DFT results

amorphous InGaZnO4 with a low mass density of 4.75 g cm⁻³, O atom (bonded to 1 Ga and 2 Zn at 1.84 to 2.00 Å), non-defective cell, melt-quench realization 1 / LAK on r²SCAN geometries (remark: such values missed their lab check; a learned potential made the glass) / ¹⁷O quadrupole coupling constant (C_Q): 4.95 MHz